Computed values

TiPt5, (100) film, about 10 Å thick, with Ir for the outermost Pt by HISS -> DOS within ~0.2 eV of E_F 0.670 states/eV per atom
trigonal GaIn7Te2Se6 (P3m1), neutral Ga_Se (site 6 of 6), 48-atom cell, μ_i = μ_i(pure element) by r2SCAN+rVV10 -> energy of formation 3.21 eV
Ca2Pd (P-62m), (10-10) surface, 6.8 Å film by r2SCAN+SOC -> conduction band minimum below the vacuum level 2.68 eV
tetragonal NbKO3 (P4mm), Sb_Nb, dopant: Sb, 12.5% by DFT (PBEsol) (remark: doubtful: the cells may differ in a second way, such as a distortion that only some of them made, so their differences needn't come from the stated change) -> calculated largest E_g near the Fermi energy 2.078 eV, calculated E_gap (HOMO-LUMO) 2.078 eV